When the gas-phase oxidative addition Rh(acac)(cod) + CH3CH2I → Rh(C2H5)(acac)(cod)I (acac: acetylacetonate, cod: 1,5-cyclooctadiene) is calculated with PW6B95-D3(BJ)//ωB97X-D3(BJ) (remark: the same calculation in ωB97M-V missed its lab check on activation energies; backside and radical paths weren't searched), the activation enthalpy at 298 K (from separated reactants, singlet path) is 126.0 kJ/mol.